At the r2SCAN level, Ag at the Fe position in Heusler FeCo2Ge (1 in 8) shows a substitution energy of 2.06 eV. According to PBEsol, As at the Mg position (site 1 of 2) in magnesium orthovanadate (Mg3V2O8) [Cmce] (1 in 6) has a substitution energy of 5.59 eV. According to PBEsol, the (001) face of Rh4Ni intermetallic [I4/mmm] (18.2 Å film) has a surface energy of 2.90 J/m². According to PBEsol, N substituting for O (next to 1 H and 1 Se) in KHSeO3 [P-1] (1 in 12) has a net spin moment of the cell of 1 μB and a largest spin moment on one atom of 0.363 μB.